Compound, Space group, Method, Formation energy per atom [eV per atom]
Zr2WNi, P4/mmm, r2SCAN, -0.08
KTl2CuCl5, Ibam, r2SCAN+rVV10, -1.30
K3ReH8, I-42m, r2SCAN, -0.33
BiZnO2F, P4mm, r2SCAN, -1.79
Hf3Ga3Al, Cmcm, r2SCAN, -0.56
CdTiGeO5, C2/c, r2SCAN, -2.26
TcC5O5Br, Pnma, r2SCAN+rVV10, -0.79
Ta2VO6, P-31m, r2SCAN+U, -2.94